Relaxed structures from a DFT study of Mn on In's site at the In core of the perfect 60° dislocation in InP (F-43m)

They can include metastable forms and reference structures, such as a clean host or a free molecule. Learned potentials proposed many of the starting structures, and made any amorphous part.

The defect in the dipole's cell (In287MnP288, charge -1, net moment 5 μB), relaxed in r2SCAN:
576
Lattice="19.6787 -20.5315 -0.9592 23.5939 20.5315 0.4259 0 0 16.707" pbc="T T T"
P 23.944 -3.838 -0.061
In 19.056 -2.973 -0.066
P 16.713 -3.879 0.041
In 26.371 -2.997 -0.013
P 21.716 -7.251 0.126
P 29.096 -7.17 0.146
In 24.124 -6.396 0.097
P 21.511 -17.531 0.213
In 23.97 -16.652 0.206
P 24.138 -14.085 0.226
In 26.584 -13.246 0.23
P 26.647 -10.661 0.194
In 21.781 -9.811 0.203
In 29.08 -9.777 0.22
In 16.909 -6.417 0.209
In 31.515 -6.162 0.204
P 31.536 -3.528 0.183
P 11.419 -0.629 0.239
In 16.799 -16.683 0.274
P 16.948 -14.127 0.341
In 19.343 -13.239 0.266
P 19.381 -10.683 0.263
In 14.623 -9.848 0.4
P 14.553 -7.318 0.411
In 34.138 -2.91 0.408
P 12.244 -10.715 0.538
In 12.063 -3.082 0.455
In 9.827 -6.614 0.644
P 42.13 -0.463 0.587
In 37.441 0.429 0.622
P 34.975 -0.427 0.701
P 7.411 -7.329 0.769
P 9.803 -4.125 0.803
P 37.994 2.951 0.774
In 5.353 -2.929 0.934
In 33.44 4.051 0.946
In 35.853 7.299 0.893
P 33.437 6.562 1.005
P 6.034 -0.443 1.143
In 1.308 0.468 1.109
P 31.09 3.155 1.069
In 31.016 10.686 1.109
In 8.568 0.389 1.166
P 9.21 2.903 1.195
In 28.659 7.353 1.178
P 28.619 9.879 1.21
In 11.794 3.614 1.278
P 11.772 6.261 1.256
P 26.309 6.426 1.304
In 14.187 7.218 1.321
P 14.206 9.832 1.26
P 21.485 9.814 1.343
In 16.641 10.68 1.326
In 23.882 10.695 1.309
P 16.722 13.261 1.33
P 23.949 13.252 1.348
In 26.343 14.154 1.3
P 16.856 2.957 1.443
In 26.448 3.878 1.356
P 19.114 6.391 1.382
In 21.518 7.252 1.369
In 19.166 14.097 1.369
P 19.394 16.659 1.439
P 26.541 16.704 1.397
In 21.85 17.547 1.442
P 14.922 -0.554 1.469
P 24.106 2.959 1.466
In 19.264 3.825 1.471
In 17.264 0.405 1.631
P 22.163 -0.462 1.72
P 29.298 -0.506 1.691
In 24.532 0.422 1.704
P 20.285 -3.846 2.043
In 22.671 -2.99 2.001
In 31.372 0.801 2.017
P 27.766 -3.74 2.065
In 15.503 -3.003 2.111
Mn 30.13 -2.865 2.14
P 25.389 -7.229 2.192
In 20.491 -6.397 2.207
In 27.804 -6.307 2.206
In 20.349 -16.657 2.307
P 20.523 -14.098 2.348
In 22.941 -13.225 2.314
P 22.996 -10.659 2.291
P 30.278 -10.713 2.318
In 25.419 -9.8 2.274
P 18.112 -7.274 2.298
P 32.726 -7.15 2.307
P 17.93 -17.571 2.353
In 15.801 -13.237 2.439
In 18.19 -9.821 2.356
P 15.807 -10.698 2.477
In 13.363 -6.479 2.513
In 35.193 -6.375 2.454
P 13.223 -3.958 2.522
P 35.374 -3.799 2.505
In 11.049 -9.909 2.642
In 37.883 -2.994 2.569
P 11.016 -7.401 2.714
P 38.551 -0.486 2.7
In 41 0.431 2.681
In 34.004 0.666 2.83
In 6.285 -6.438 2.875
In 8.774 -3.172 2.92
In 36.937 3.912 2.875
P 6.372 -3.904 3.003
P 34.547 3.149 3.012
P 37.009 6.442 2.966
In 32.256 7.372 3.108
P 2.439 -0.424 3.193
In 4.91 0.468 3.227
In 29.916 4.035 3.164
P 29.868 6.549 3.249
P 32.219 9.886 3.181
P 9.522 -0.729 3.285
P 5.475 2.998 3.252
In 7.987 3.804 3.278
P 8.104 6.389 3.282
In 10.569 7.2 3.331
In 27.444 10.728 3.311
In 13.003 10.766 3.331
In 13.557 0.261 3.432
P 13.136 2.844 3.389
P 27.643 3.006 3.446
P 15.45 6.373 3.425
In 25.113 7.282 3.396
P 17.86 9.814 3.42
P 25.067 9.833 3.39
In 20.279 10.67 3.432
P 27.48 13.267 3.375
In 22.776 14.116 3.444
In 15.553 3.786 3.499
In 22.898 3.84 3.542
P 22.734 6.397 3.46
In 17.873 7.238 3.461
P 20.361 13.235 3.454
P 23.004 16.673 3.521
In 25.425 17.593 3.496
P 20.516 2.968 3.578
In 28.087 0.482 3.717
P 18.543 -0.455 3.763
P 25.761 -0.474 3.825
In 20.919 0.424 3.773
P 23.941 -3.84 4.115
In 19.056 -2.972 4.111
In 26.368 -3.002 4.077
P 16.714 -3.878 4.218
P 31.576 -3.548 4.206
P 21.716 -7.252 4.302
P 29.1 -7.169 4.305
In 24.124 -6.399 4.264
P 21.512 -17.531 4.39
In 16.799 -16.683 4.449
In 23.97 -16.652 4.382
P 24.138 -14.085 4.402
In 19.343 -13.239 4.441
In 26.585 -13.245 4.406
P 19.38 -10.683 4.44
P 26.648 -10.66 4.368
In 21.78 -9.811 4.377
In 29.082 -9.776 4.39
In 16.91 -6.416 4.386
In 31.527 -6.175 4.371
P 11.419 -0.629 4.415
P 16.948 -14.127 4.517
In 14.624 -9.847 4.577
P 14.553 -7.317 4.588
In 12.063 -3.082 4.632
In 34.148 -2.92 4.595
P 12.245 -10.711 4.714
In 9.827 -6.614 4.821
P 42.13 -0.463 4.762
In 37.445 0.428 4.793
P 7.411 -7.329 4.945
P 34.984 -0.432 4.869
P 37.995 2.951 4.949
P 9.803 -4.125 4.98
In 5.353 -2.929 5.11
In 33.446 4.064 5.12
In 35.856 7.303 5.069
P 33.44 6.572 5.181
P 6.035 -0.443 5.32
In 8.569 0.39 5.342
In 1.308 0.468 5.285
P 31.086 3.192 5.251
In 28.66 7.35 5.35
In 31.016 10.686 5.285
P 9.21 2.903 5.371
P 11.772 6.261 5.432
P 14.206 9.832 5.434
P 28.619 9.876 5.385
In 11.794 3.615 5.455
In 26.451 3.874 5.528
P 26.311 6.422 5.48
In 14.187 7.218 5.497
In 21.518 7.252 5.546
P 21.484 9.815 5.52
In 16.641 10.68 5.502
In 23.882 10.695 5.485
P 16.722 13.262 5.504
P 23.949 13.252 5.524
In 19.166 14.097 5.545
In 26.343 14.154 5.476
P 14.922 -0.553 5.646
P 16.856 2.957 5.62
P 24.108 2.959 5.643
In 19.264 3.825 5.648
P 19.114 6.391 5.559
P 19.394 16.66 5.61
P 26.541 16.704 5.573
In 21.849 17.548 5.616
In 17.264 0.406 5.808
P 22.165 -0.46 5.897
P 29.315 -0.428 5.87
In 24.535 0.423 5.877
P 20.287 -3.845 6.22
P 27.691 -3.794 6.234
In 22.673 -2.987 6.176
In 30.152 -2.908 6.248
In 31.412 0.853 6.178
In 15.503 -3.002 6.288
In 25.417 -9.808 6.448
P 25.381 -7.236 6.366
In 20.493 -6.396 6.383
In 27.808 -6.368 6.376
P 17.931 -17.57 6.528
In 20.35 -16.657 6.483
P 20.522 -14.099 6.524
In 22.94 -13.227 6.49
P 22.994 -10.662 6.467
P 30.277 -10.715 6.492
In 18.191 -9.82 6.532
P 18.113 -7.273 6.474
P 32.731 -7.158 6.481
In 15.804 -13.235 6.616
In 35.2 -6.384 6.634
P 15.809 -10.696 6.653
In 13.364 -6.478 6.69
P 13.223 -3.957 6.699
P 35.391 -3.807 6.681
In 37.899 -2.994 6.746
In 11.05 -9.908 6.819
P 11.016 -7.4 6.891
P 38.554 -0.484 6.874
In 41.003 0.432 6.857
In 34.035 0.673 6.993
In 36.943 3.917 7.049
In 6.285 -6.439 7.052
In 8.774 -3.172 7.097
P 37.011 6.446 7.142
P 6.371 -3.904 7.179
P 34.552 3.158 7.186
In 32.258 7.375 7.286
P 2.439 -0.424 7.37
In 4.91 0.467 7.403
P 5.475 2.997 7.428
In 29.913 4.05 7.351
P 29.866 6.56 7.429
P 32.219 9.889 7.358
P 9.521 -0.729 7.462
In 7.987 3.803 7.455
P 8.103 6.388 7.458
In 10.568 7.198 7.507
In 27.445 10.727 7.486
In 13.005 10.756 7.508
In 13.557 0.261 7.609
P 13.136 2.844 7.566
P 27.645 3.008 7.625
P 15.449 6.373 7.602
P 22.735 6.396 7.637
In 17.873 7.237 7.638
In 25.114 7.28 7.572
P 17.86 9.813 7.596
P 25.067 9.831 7.567
In 20.279 10.669 7.609
P 20.361 13.235 7.63
P 27.48 13.266 7.551
In 22.776 14.116 7.621
In 15.553 3.786 7.676
In 22.898 3.84 7.719
P 23.004 16.673 7.697
In 25.425 17.593 7.673
P 20.517 2.968 7.755
P 18.544 -0.455 7.939
In 28.085 0.492 7.925
P 25.763 -0.471 8.005
In 20.92 0.424 7.951
P 23.943 -3.842 8.292
In 19.057 -2.972 8.288
In 26.361 -2.99 8.287
In 24.125 -6.402 8.443
P 16.715 -3.878 8.395
P 31.577 -3.565 8.447
P 26.644 -10.664 8.545
P 21.717 -7.251 8.479
P 29.093 -7.183 8.49
In 31.523 -6.218 8.546
P 21.512 -17.531 8.566
In 16.802 -16.681 8.626
In 23.97 -16.653 8.559
P 24.137 -14.086 8.579
In 19.344 -13.238 8.618
In 26.584 -13.25 8.583
P 19.381 -10.682 8.617
In 21.781 -9.811 8.554
In 29.081 -9.793 8.569
In 16.911 -6.416 8.563
P 11.419 -0.629 8.592
P 16.949 -14.126 8.694
In 14.625 -9.846 8.754
P 14.554 -7.316 8.765
In 12.063 -3.081 8.809
In 34.196 -2.9 8.763
P 12.245 -10.711 8.891
P 42.131 -0.463 8.939
In 9.827 -6.613 8.998
P 34.988 -0.415 9.046
In 37.458 0.433 8.97
P 7.411 -7.328 9.122
P 37.997 2.955 9.125
P 9.803 -4.125 9.157
In 35.857 7.304 9.246
In 5.353 -2.93 9.287
In 33.447 4.065 9.296
P 31.088 3.192 9.429
P 33.441 6.573 9.358
P 6.034 -0.444 9.497
In 8.568 0.389 9.519
In 1.309 0.468 9.461
P 9.21 2.903 9.548
In 28.658 7.355 9.531
In 31.016 10.687 9.463
In 11.793 3.614 9.631
P 11.771 6.26 9.609
P 14.207 9.829 9.612
P 28.618 9.88 9.563
In 26.45 3.874 9.71
P 19.114 6.391 9.735
P 26.311 6.422 9.657
In 14.187 7.215 9.675
In 21.518 7.252 9.723
P 21.485 9.814 9.696
In 16.643 10.675 9.68
In 23.882 10.694 9.661
P 16.726 13.258 9.684
P 23.949 13.252 9.701
In 19.17 14.096 9.723
In 26.343 14.154 9.653
P 26.54 16.704 9.749
P 14.922 -0.553 9.822
P 16.856 2.957 9.796
P 24.107 2.959 9.821
In 19.264 3.825 9.825
P 19.398 16.658 9.79
In 21.854 17.548 9.794
In 17.264 0.406 9.985
P 22.166 -0.461 10.075
P 29.317 -0.42 10.066
In 24.534 0.424 10.062
P 20.289 -3.846 10.396
P 27.684 -3.797 10.425
In 22.674 -2.988 10.356
In 31.416 0.861 10.37
P 25.378 -7.238 10.546
In 15.503 -3.002 10.465
In 30.129 -2.894 10.478
P 22.993 -10.662 10.645
In 25.416 -9.811 10.627
In 20.493 -6.397 10.561
In 27.804 -6.374 10.563
P 17.931 -17.569 10.706
In 20.35 -16.657 10.66
P 20.522 -14.099 10.701
In 22.94 -13.227 10.668
P 30.277 -10.718 10.673
In 18.191 -9.819 10.709
P 18.113 -7.273 10.651
P 32.729 -7.157 10.664
In 15.804 -13.234 10.793
P 15.809 -10.695 10.83
In 35.201 -6.386 10.81
In 13.364 -6.478 10.867
P 13.223 -3.957 10.875
P 35.389 -3.808 10.862
In 37.902 -2.993 10.924
In 11.05 -9.907 10.996
In 41.006 0.432 11.034
P 11.016 -7.4 11.068
P 38.555 -0.484 11.053
In 6.284 -6.438 11.229
In 34.039 0.678 11.179
In 36.945 3.919 11.228
In 8.773 -3.172 11.274
P 37.012 6.447 11.319
P 6.371 -3.904 11.356
P 34.553 3.162 11.364
P 2.439 -0.424 11.547
In 29.913 4.051 11.532
In 32.258 7.375 11.463
P 32.219 9.888 11.535
P 9.521 -0.729 11.639
In 4.91 0.467 11.58
P 5.474 2.997 11.605
In 7.986 3.802 11.632
P 8.103 6.387 11.636
P 29.866 6.561 11.606
P 13.136 2.844 11.742
In 10.569 7.195 11.685
In 25.113 7.281 11.749
P 25.067 9.832 11.743
In 27.444 10.729 11.665
In 13.005 10.753 11.687
P 27.48 13.267 11.729
In 13.557 0.261 11.785
P 27.645 3.008 11.805
P 15.45 6.373 11.78
P 22.734 6.396 11.813
In 17.873 7.236 11.815
P 17.86 9.812 11.774
In 20.28 10.669 11.786
P 20.362 13.234 11.809
In 22.777 14.116 11.798
P 20.516 2.968 11.931
In 15.553 3.785 11.854
In 22.897 3.839 11.898
P 23.006 16.673 11.875
In 25.426 17.592 11.85
P 18.544 -0.455 12.116
In 20.919 0.424 12.129
In 28.084 0.494 12.129
P 25.762 -0.471 12.187
P 23.942 -3.842 12.472
In 19.057 -2.972 12.465
In 26.36 -2.989 12.489
In 24.124 -6.402 12.625
P 16.714 -3.878 12.571
P 31.571 -3.56 12.638
P 21.511 -17.531 12.744
In 23.97 -16.653 12.736
P 26.644 -10.664 12.724
In 21.781 -9.811 12.732
In 29.081 -9.792 12.75
P 21.716 -7.251 12.656
P 29.092 -7.182 12.672
In 16.911 -6.416 12.74
In 31.521 -6.214 12.733
In 16.802 -16.681 12.804
P 24.137 -14.086 12.756
In 19.344 -13.238 12.796
In 26.584 -13.249 12.761
P 19.381 -10.682 12.794
P 11.419 -0.629 12.769
P 16.949 -14.126 12.871
In 14.624 -9.846 12.931
P 14.554 -7.317 12.941
In 34.194 -2.899 12.947
In 12.062 -3.082 12.985
P 12.245 -10.711 13.068
P 42.129 -0.463 13.118
In 9.827 -6.614 13.175
P 34.989 -0.416 13.227
In 37.458 0.433 13.15
P 7.411 -7.329 13.299
P 9.803 -4.125 13.334
P 37.998 2.955 13.303
In 35.857 7.303 13.423
In 5.353 -2.93 13.464
In 33.446 4.064 13.476
P 33.44 6.572 13.536
In 1.308 0.468 13.639
P 31.088 3.188 13.606
In 31.017 10.686 13.64
P 6.034 -0.443 13.674
In 8.568 0.389 13.696
P 9.21 2.903 13.725
In 28.658 7.353 13.709
P 28.618 9.879 13.74
In 11.794 3.614 13.809
P 11.772 6.26 13.787
P 26.309 6.424 13.834
P 14.205 9.832 13.792
In 23.882 10.695 13.838
In 26.343 14.155 13.83
In 26.447 3.877 13.889
P 19.114 6.39 13.912
In 14.187 7.217 13.852
In 21.518 7.252 13.899
P 21.485 9.814 13.873
In 16.642 10.677 13.857
P 16.724 13.259 13.862
P 23.95 13.252 13.878
In 19.168 14.096 13.9
P 26.541 16.704 13.927
P 14.922 -0.554 13.999
P 16.856 2.957 13.973
P 24.106 2.958 13.997
In 19.264 3.824 14.002
P 19.397 16.659 13.97
In 21.853 17.548 13.971
In 17.264 0.405 14.161
In 24.534 0.423 14.247
P 22.164 -0.461 14.251
P 29.312 -0.426 14.258
In 22.673 -2.987 14.537
P 20.287 -3.846 14.573
P 27.692 -3.79 14.613
In 15.503 -3.003 14.641
In 31.408 0.856 14.555
P 25.38 -7.235 14.725
In 20.492 -6.396 14.739
In 27.805 -6.364 14.749
In 30.151 -2.898 14.71
In 20.349 -16.658 14.838
In 22.94 -13.227 14.845
P 22.994 -10.661 14.822
In 25.416 -9.807 14.806
P 18.112 -7.273 14.828
P 17.93 -17.57 14.884
P 20.522 -14.099 14.878
P 30.276 -10.714 14.853
In 18.191 -9.82 14.887
P 32.724 -7.149 14.85
In 15.803 -13.235 14.97
P 15.808 -10.696 15.007
In 13.363 -6.478 15.043
In 35.195 -6.38 14.987
P 35.386 -3.804 15.045
P 13.223 -3.958 15.052
In 37.895 -2.993 15.103
In 11.05 -9.909 15.173
P 11.016 -7.401 15.245
P 38.551 -0.484 15.235
In 41.001 0.432 15.213
In 6.285 -6.438 15.406
In 34.032 0.675 15.361
In 36.944 3.917 15.406
P 6.371 -3.904 15.533
In 8.773 -3.172 15.451
P 34.554 3.158 15.54
P 37.011 6.446 15.497
In 32.257 7.373 15.641
P 2.439 -0.424 15.724
In 29.914 4.045 15.713
P 32.219 9.887 15.712
P 9.521 -0.729 15.816
In 4.909 0.467 15.757
P 5.475 2.997 15.782
In 7.987 3.803 15.809
P 8.103 6.388 15.814
P 29.867 6.556 15.784
In 27.444 10.728 15.841
P 13.136 2.844 15.92
In 10.568 7.199 15.863
In 25.112 7.282 15.926
P 25.067 9.833 15.92
In 13.002 10.762 15.866
P 27.48 13.267 15.906
In 13.557 0.261 15.962
P 27.641 3.011 15.979
In 15.553 3.786 16.03
P 15.45 6.373 15.956
P 22.734 6.396 15.99
In 17.873 7.237 15.992
P 17.86 9.813 15.951
In 20.28 10.669 15.963
P 20.361 13.235 15.985
In 22.777 14.116 15.975
In 25.425 17.592 16.027
P 20.516 2.967 16.108
In 22.897 3.84 16.074
P 23.004 16.673 16.053
P 18.543 -0.456 16.292
In 20.918 0.423 16.305
In 28.088 0.5 16.331
P 25.763 -0.475 16.36
